r2SCAN meta-GGA predicts that Ca2IrSi2 (C2/m) has a density of states at the Fermi energy of 0.35 per eV per atom.
HSE06 hybrid DFT predicts that Ag5Bi2F12 (C2/m) has a theoretical VBM–CBM gap of 1.38 eV.
r2SCAN meta-GGA predicts that the 119Sn Mössbauer spectrum of Sr2PtSn3 (Fmmm) has a ⟨δ⟩ relative to CaSnO3 or SnO2 of 1.94 mm/s.
r2SCAN meta-GGA predicts that Sr5InGa2 (I4/mcm) has a dNN(Ga–Ga) of 2.45 Å, a Sr–Ga nearest-neighbor distance of 3.39 Å and a Sr–In nearest-neighbor distance of 3.59 Å.